MgZrSb (I4/mmm); r2SCAN meta-GGA; Zr 4d orbital occupancy per atom: 3.3; centroid of the occupied Zr 4d PDOS (E_F = 0): -1.75 eV; Sb 5s orbital occupancy per atom: 1.7; centroid of the occupied Sb 5s PDOS (E_F = 0): -9.97 eV; Sb 5p orbital occupancy per atom: 4.2; centroid of the occupied Sb 5p PDOS (E_F = 0): -3.21 eV
tetragonal PtAg3Au4 (#139); r2SCAN meta-GGA; Pt 5d orbital occupancy per atom: 9.3; centroid of the occupied Pt 5d PDOS (E_F = 0): -2.36 eV; Ag 4d orbital occupancy per atom: 9.9; centroid of the occupied Ag 4d PDOS (E_F = 0): -4.58 eV; Au 5d orbital occupancy per atom: 9.8; centroid of the occupied Au 5d PDOS (E_F = 0): -4.26 eV
monoclinic AlTeI (#12); r²SCAN+rVV10; Al 3p orbital occupancy per atom: 1.8; Te 5s orbital occupancy per atom: 1.7; occupied Te 5s band center relative to the valence band maximum: -10.50 eV; Te 5p orbital occupancy per atom: 4.3; occupied Te 5p band center relative to the valence band maximum: -2.17 eV; I 5p orbital occupancy per atom: 5.3
rhombohedral Nd7MnBr12 (#148); r²SCAN+rVV10; Nd 5d orbital occupancy per atom: 2.0; occupied Nd 5d band center relative to the valence band maximum: -2.88 eV; Mn 3d orbital occupancy per atom: 5.5; occupied Mn 3d band center relative to the valence band maximum: -2.67 eV; Br 4p orbital occupancy per atom: 5.4; occupied Br 4p band center relative to the valence band maximum: -5.03 eV
zinc-blende GaAs; r2SCAN meta-GGA; Ga 4s orbital occupancy per atom: 1.1; occupied Ga 4s band center relative to the valence band maximum: -6.99 eV; Ga 4p orbital occupancy per atom: 1.8; As 4s orbital occupancy per atom: 1.4; occupied As 4s band center relative to the valence band maximum: -11.02 eV; As 4p orbital occupancy per atom: 3.6
Ti4CuAlC2 (P-6m2); r2SCAN meta-GGA; Ti 3d orbital occupancy per atom: 2.8; centroid of the occupied Ti 3d PDOS (E_F = 0): -2.26 eV; Cu 3d orbital occupancy per atom: 9.7; centroid of the occupied Cu 3d PDOS (E_F = 0): -3.08 eV; Al 3p orbital occupancy per atom: 2.4; centroid of the occupied Al 3p PDOS (E_F = 0): -2.55 eV
orthorhombic YZnAl2 (#63); r2SCAN meta-GGA; Y 4d orbital occupancy per atom: 2.4; centroid of the occupied Y 4d PDOS (E_F = 0): -2.26 eV; Zn 3d orbital occupancy per atom: 9.9; centroid of the occupied Zn 3d PDOS (E_F = 0): -7.84 eV; Al 3p orbital occupancy per atom: 2.5; centroid of the occupied Al 3p PDOS (E_F = 0): -3.15 eV
rhombohedral K4Pa3UN8 (#166); r2SCAN meta-GGA; K 3p orbital occupancy per atom: 6.0; occupied K 3p band center relative to the valence band maximum: -15.05 eV; Pa 6d orbital occupancy per atom: 1.9; occupied Pa 6d band center relative to the valence band maximum: -3.30 eV; Pa 5f orbital occupancy per atom: 1.5; occupied Pa 5f band center relative to the valence band maximum: -2.12 eV
monoclinic CaAgScSe3 (#11); r2SCAN meta-GGA; Ag 4d orbital occupancy per atom: 9.8; occupied Ag 4d band center relative to the valence band maximum: -4.46 eV; Sc 3d orbital occupancy per atom: 1.6; Se 4p orbital occupancy per atom: 5.0; occupied Se 4p band center relative to the valence band maximum: -2.72 eV
monoclinic KCoB4O6F3 (#14); r²SCAN+U; K 3p orbital occupancy per atom: 6.0; occupied K 3p band center relative to the valence band maximum: -11.54 eV; Co 3d orbital occupancy per atom: 7.2; occupied Co 3d band center relative to the valence band maximum: -1.96 eV; B 2p orbital occupancy per atom: 1.0; occupied B 2p band center relative to the valence band maximum: -6.29 eV
hexagonal YMn6Sn4Ge2 (#191); r2SCAN meta-GGA; Sn 5p orbital occupancy per atom: 2.9; centroid of the occupied Sn 5p PDOS (E_F = 0): -3.42 eV; Ge 4s orbital occupancy per atom: 1.5; centroid of the occupied Ge 4s PDOS (E_F = 0): -9.20 eV; Ge 4p orbital occupancy per atom: 3.2; centroid of the occupied Ge 4p PDOS (E_F = 0): -3.40 eV
monoclinic InSnF3 (#8); r²SCAN+rVV10; Sn 5p orbital occupancy per atom: 1.0; occupied Sn 5p band center relative to the valence band maximum: -4.38 eV; F 2p orbital occupancy per atom: 5.6; occupied F 2p band center relative to the valence band maximum: -5.50 eV